Task: estimate the r2SCAN+U result for K3Cu2CrCl9 (space group C2/m).
Answer: mean Bader charge (K) 0.89 e, mean Bader charge (Cu) 0.86 e, mean Bader charge (Cr) 1.66 e and mean Bader charge (Cl) -0.67 e

Q: What does r²SCAN give for CrMnFe2N (space group P4/mmm)?
A: The mean Bader charge (Cr) is 0.73 e, the mean Bader charge (Mn) is 0.22 e, the mean Bader charge (Fe) is 0.32 e and the mean Bader charge (N) is -1.59 e.

Q: What does r²SCAN give for lead metavanadate (space group Pnma)?
A: The mean Bader charge (Pb) is 1.56 e, the mean Bader charge (V) is 2.29 e and the mean Bader charge (O) is -1.02 e.

Q: What does r2SCAN+U+rVV10 give for Fe3Sb2O4Br4 (space group Cmce)?
A: The mean Bader charge (Fe) is 1.36 e, the mean Bader charge (Sb) is 1.93 e, the mean Bader charge (O) is -1.32 e and the mean Bader charge (Br) is -0.67 e.

Task: estimate the r²SCAN result for ordered BaMg2.5Zn1.5 (space group Ibam).
Answer: mean Bader charge (Ba) 1.14 e, mean Bader charge (Mg) 0.75 e and mean Bader charge (Zn) -2.01 e

Q: What does r2SCAN+U give for Ni3Ti(PO4)4 (space group Pm)?
A: The mean Bader charge (Ni) is 1.51 e, the mean Bader charge (Ti) is 2.45 e, the mean Bader charge (P) is 3.87 e and the mean Bader charge (O) is -1.40 e.

Q: What does r2SCAN+U give for Cu2NiF5 (space group Cmcm)?
A: The mean Bader charge (Cu) is 1.13 e, the mean Bader charge (Ni) is 1.49 e and the mean Bader charge (F) is -0.75 e.

Task: estimate the r2SCAN+rVV10 result for AcBrCl2 (space group Pm).
Answer: mean Bader charge (Ac) 2.24 e, mean Bader charge (Br) -0.71 e and mean Bader charge (Cl) -0.77 e

Q: What does r2SCAN+rVV10 give for TlPaOBr4 (space group C2/m)?
A: The mean Bader charge (Tl) is 0.71 e, the mean Bader charge (Pa) is 2.70 e, the mean Bader charge (O) is -1.14 e and the mean Bader charge (Br) is -0.57 e.

Q: What does r²SCAN give for Pd6Bi2Te (space group Immm)?
A: The mean Bader charge (Pd) is -0.21 e, the mean Bader charge (Bi) is 0.51 e and the mean Bader charge (Te) is 0.26 e.

Task: estimate the r²SCAN result for Rb2Pb(OH)6 (space group R-3).
Answer: mean Bader charge (Rb) 0.87 e, mean Bader charge (Pb) 2.16 e, mean Bader charge (O) -1.23 e and mean Bader charge (H) 0.58 e

Q: What does r2SCAN+U give for ZnMo2O4 (space group Fd-3m)?
A: The mean Bader charge (Zn) is 1.35 e, the mean Bader charge (Mo) is 1.91 e and the mean Bader charge (O) is -1.29 e.